Simulation summary

Compound, Case, Functional, Remark, A_iso(¹¹⁵In) [MHz], Axial hyperfine parameter b for indium-115 (with A∥ = a + 2b) [MHz]
cubic diindium trioxide, "Ag atom occupying an In lattice site, charge -1, spin 1/2, on the In site with 6 O at a mean 2.19 Å, about C2 symmetry, nucleus: In with 6 O at 2.15 to 2.23 Å, 3.34 Å from the atom with the most spin, mean of 2 alike", DD-PBE0 on HSE06 geometries, the isotropic part lacks core polarization, -47.0, 0.64